Calculated properties

We ran optB88-vdW//rev-vdW-DF2 on the reaction CoCl* → Co* + Cl* on Si-terminated CoSi2(111) precovered with 16.1 Si per nm² (1.12 nm² cell) (remark: the same calculation in rev-vdW-DF2 missed its lab check on clean surfaces' barriers) and found that its activation barrier from the adsorbed reactant is 0.42 eV, its reverse activation barrier from the separately adsorbed products is 0.34 eV and its energy of the transition state less that on the clean surface, both relative to the gas is 0.24 eV.
We ran r2SCAN+rVV10 on the reaction C2H3O2* + H* → AcOH at a full inhibitor layer of acetic acid (bound by AcOH + OH* → C2H3O2* + H2O; 3.4 per nm²) on OH-terminated a-WO3 (4.1 OH/nm²) as a model for tungsten native oxide (1.46 nm² cell) (remark: this method missed its lab check on layers' densities and losses; a higher saddle may lie on the way; one patch of a glass that a learned potential made) and found that its activation barrier is 0.80 eV.
When the first transition state in the aqueous cleavage of the Si-O bond of Si(OSiH3)2F-OSiH3 (a cluster model of SiO2) by HF2⁻ with NH4⁺ (3 further explicit waters, etchant at 1 mol/L, its parts already together, associative path; at this point: Si-F forms) is calculated with ωB97M-V/SMD//B3LYP-D4, the Si-O Wiberg bond order (bond to the leaving group) is 0.71, the intrinsic atomic orbital charge on the central Si is 1.96 e, the intrinsic atomic orbital charge on the leaving O is -1.00 e and the Si-F Wiberg bond order (forming bond) is 0.14.
We ran r2SCAN+rVV10 on (In, Ta) co-doped monoclinic Hf0.5Zr0.5O2 (P21/c) with 3.12% In and 3.12% Ta on the cation sites (stress-free, one quasi-random Hf15Zr15InTaO64 cell) (remark: not checked against measurements) and found that its shortest edge of the pseudocubic cell is 5.106 Å, its middle edge of the pseudocubic cell is 5.205 Å and its longest edge of the pseudocubic cell is 5.271 Å.
We ran r2SCAN meta-GGA on O bound to the Si vacancy in RuSi (ruthenium monosilicide) [Pm-3m] (O next to 1 Si) (remark: not checked against measurements) and found that its binding energy of interstitial O to the vacancy (positive if they attract, without zero-point energy) is 1.07 eV and its binding energy of interstitial O to the vacancy (positive if they attract, with zero-point energy) is 1.05 eV.
We ran LAK on r2SCAN geometries on a Zn atom (bonded to 4 O; 3.40 Å from the defect) at an O vacancy holding two H (charge +2; as one H on metal and a hydroxyl; the missing O was bonded to 1 Ga and 3 Zn; nearest metals Ga at 1.9 Å, Zn at 1.9 Å, Zn at 2.1 Å, Zn at 2.8 Å and Zn at 3.3 Å) in a-Ga-Zn-O (cation ratio Ga:Zn = 1:2) (remark: such values missed their lab check; a learned potential made the glass) and found that its quadrupole coupling C_Q of ⁶⁷Zn is -14.0 MHz.
We ran LAK on r2SCAN geometries on an O atom (neighbours Ga at 1.75 Å (which has 3 O), Zn at 1.98 Å (5 O), Zn at 2.01 Å (4 O); 3.06 Å from the defect) at an O vacancy (charge +2; the missing O was bonded to 2 Ga and 1 Zn; nearest metals Ga at 2.3 Å, Ga at 2.8 Å, Zn at 3.4 Å and In at 4.0 Å) in amorphous InGaZnO4 of low density (5.24 g/cm³) (remark: such values missed their lab check; a learned potential made the glass) and found that its quadrupole coupling C_Q of ¹⁷O is -5.23 MHz and its field-gradient asymmetry η is 0.75.
When the decomposition of surface-bound RuF4 to surface-bound RuF3 and fluorine adatom on Ru(0001) is calculated with harmonic transition-state theory on optB88-vdW//rev-vdW-DF2 (remark: the same calculation in rev-vdW-DF2 missed its lab check on barriers), the log10 of the forward rate constant in s⁻¹ (200 °C) is 10.0, the log10 of the forward rate constant in s⁻¹ (300 °C) is 10.5, the log10 of the forward rate constant in s⁻¹ (400 °C) is 10.8 and the log10 of the backward rate constant in s⁻¹ (300 °C, per site at unit coverages) is 6.6.
We ran r2SCAN+rVV10 on the reaction O-H* + Ru(EtCp)2 → O-Ru(EtCp)* + EtCpH (Ru(EtCp)2 = bis(ethylcyclopentadienyl)ruthenium) at a full inhibitor layer of acetylacetone (enol) (bound by Hacac + OH* → C5H7O2* + H2O; 3.1 per nm²), less one molecule per cell, on amorphous Ta2O5 with 4.7 OH/nm² (1.27 nm² cell) (remark: not checked against measurements; a lower path may exist; one patch of a glass that a learned potential made; the slab has a lower form) and found that its transition-state energy (relative to the separated reactants) is 1.25 eV, its activation barrier (from the adsorbed state) is 2.37 eV and its shift of the transition-state energy by the inhibitor (inhibited less uninhibited surface, each at its best site) is 1.12 eV.
When an O atom (bonded to H and C) of intact adsorbed acetic acid on adsorbate-free Co(0001) (coverage 1.19 per nm²) is calculated with RPBE ΔSCF on r2SCAN+rVV10 geometries (remark: not checked against measurements), the core-level O 1s binding-energy shift (relative to O bonded to H and C in gaseous AcOH, after adding the adsorbate-free surface's work function) is -1.64 eV.
When a C atom (bonded to N and 2 C, and to Ir of the surface; one of 2 alike) of intact adsorbed benzotriazole on bare Ir(111) (coverage 0.98 per nm²) is calculated with RPBE ΔSCF on r2SCAN+rVV10 geometries (remark: its lab check passed, but had no case like this), the core-level C 1s binding energy (from the Fermi level, calibrated to one measured line) is 285.29 eV.
When a C atom (in C6H13S; bonded to 2 H and 2 C; C-C 1.52 Å; one of 3 alike) of reacted HexSH (split into C6H13S (on Mo) and H (on Mo)) on O-covered Mo(110) (0.50 ML, threefold sites, 2×1) (coverage 0.89 per nm²) is calculated with r2SCAN+rVV10 (remark: other products may be lower), the bond length C-H is 1.10 Å and the height above the adsorbate-free surface's top heavy atom is 2.6 Å.
We ran r2SCAN meta-GGA on LuNi2Si2 [I4/mmm] and found that its lattice constant a is 3.8829 Å and its lattice constant c is 9.4538 Å.
When an In atom (bonded to 6 O at 2.13 to 2.42 Å) in amorphous In-Ga-Zn oxide (In:Ga:Zn = 3:1:2) (defect-free, quenched sample 7) is calculated with r2SCAN with semicore states (remark: such values missed their lab check, which had only other elements; a learned potential made the glass), the quadrupole coupling C_Q of ¹¹⁵In is 267 MHz.
When an O atom (bonded to 4 Al at 1.92 to 1.98 Å; 3.5 Å into the amorphous Al2O3 from the interface) in a stack of β-Ga2O3(-201) capped with amorphous Al2O3 is calculated with HSE06 ΔSCF (remark: atoms' shifts narrowly missed their lab check; one small model of the interface; the glass has partly ordered; includes this model's interface dipole), the core-level O 1s binding-energy shift (relative to the mean line inside the β-Ga2O3) is -0.53 eV.
When a gain peak (mostly the bend of CH bonded to two C and Ru) in the infrared difference spectrum (after less before, reacting groups only, field normal to the surface, 20 cm-1 line width) of the step Si-H* + RuCp2 → Si-Ru(C5H5)* + CpH on H–Si(100)(2×1) with one Si–H bond per dimer atom (1.2 nm² cell) is calculated with r2SCAN+rVV10 (remark: not checked against measurements; this method's intensities are noisy on Si and Ge, and weak ones by twofold or more; the product may have lower forms), the infrared intensity gained (per cell, as that of one line of the same height) is 2.5 km/mol.